At the hybrid DFT (HSE06) level, diffusion of indium-site hafnium via indium vacancies in InP (path: the lowest for long-range travel, charge -2) shows a migration energy of 1.65 eV.
At the HSE06//r²SCAN+rVV10 level, the reaction HF(g) → HF(surface, split or whole) on hydroxylated α-Al2O3(1-102), with 4.1 terminal OH and 4.1 bridging OH per nm², after adsorbing 3.3 HF per nm² (in-plane supercell area: 1.22 nm2) (remark: not checked against measurements; the starting surface has a lower form) shows a mean reaction energy between zero coverage and this coverage of -2.16 eV and an average reaction energy from 1.6 per nm² to this coverage of -2.03 eV.
At the hybrid DFT (HSE06) level, La_{Hf} in HfO₂ (Pca2₁, #29) (charge 0, spin 1/2, about C1 symmetry, nucleus: Hf with 7 O at 2.04 to 2.25 Å, 3.13 Å from the atom with the most spin) (remark: a lower, rearranged state exists; the electron may be partly the host's own; the isotropic part lacks core polarization) shows a Hf-177 isotropic HFCC of -6.74 MHz and a ¹⁷⁷Hf dipolar HFC A_dip (A∥ = A_iso + 2A_dip) of -0.30 MHz.
According to DFT (r2SCAN), an O atom (bonded to 1 In and 2 Ga; 3.00 Å from the defect) at an O vacancy (charge 0; the missing O was bonded to 1 In and 2 Ga; nearest metals Ga at 1.3 Å, Ga at 1.8 Å, In at 2.4 Å, Ga at 3.3 Å and Ga at 3.6 Å) in amorphous In-Ga-O with In:Ga = 1:5 (remark: not checked against measurements; a learned potential made the glass; with the core hole its sign may differ) has a ΔEB(O 1s, initial state) with respect to the pristine-film O average of -0.16 eV and a ΔEB(O 1s, initial state) with respect to the same site in the defect-free cell of 0.17 eV.
At the PBEsol ΔSCF on r²SCAN geometries level, B on Be's site next to F on O's site in wurtzite BeO (P63mc) (charge 0, atom: O with 1 B at 1.45 Å and 2 Be at 1.59 to 1.60 Å, 1.5 Å from the defect) (remark: such values missed their lab check) shows an O 1s BE shift vs. pristine crystal of -0.54 eV.
According to transition-state theory on HSE06-D3(BJ)//r²SCAN+rVV10 with a CCSD(T) cluster correction, the reaction O-H* + SiHMe(OEt)2 → O-SiHMe(OEt)* + EtOH (first ligand exchange) on α-cristobalite SiO2(101) with 4.9 single silanols per nm² (1.63 nm² cell) (remark: r2SCAN+rVV10 missed its lab check on barriers) has a common logarithm of the rate coefficient in s⁻¹ for reaction from the adsorbed state at T = 100 °C of -3.5, a common logarithm of the rate coefficient in s⁻¹ for reaction from the adsorbed state at T = 200 °C of 0.0, a common logarithm of the rate coefficient in s⁻¹ for reaction from the adsorbed state at T = 300 °C of 2.2 and a common logarithm of the rate coefficient in s⁻¹ for reaction from the adsorbed state at T = 400 °C of 3.8.
According to PBEsol ΔSCF on r²SCAN+rVV10 geometries, a Cl atom (in Cl3Si; bonded to Si; one of 3 alike) of the adsorbed product of the step O-H* + SiCl4 → O-SiCl3* + HCl on OH-terminated anatase TiO₂(001) (4.7 terminal OH nm⁻²) (surface concentration Γ = 0.78 nm⁻²) (remark: its lab check passed, but had no case like this; the real surface's full reconstruction is left out; the product may have lower forms) has a BE(Cl 2p3/2) relative to E_vac of the surface prior to adsorption (single-line experimental calibration) of 205.54 eV.
According to r²SCAN+rVV10 on rev-vdW-DF2 geometries, an ordered monolayer of the alcohol C4H10O (R-OH → RO* + ½ H2, R = butyl) on clean Ir(111) (5.24 molecules per square nanometre, with 1 in the computational cell) (remark: not checked against measurements) has a work function Φ of the uncoated substrate of 5.64 eV.